Computed values

Calculations on TlInZnSiTe4 (space group I222) with DFT (PBEsol) (remark: doubtful: the cell and its end members may not have kept one structure) yield a mixing energy relative to Tl2ZnSiTe4 and In2ZnSiTe4 in the I-42m structure of 1.730 meV atom⁻¹.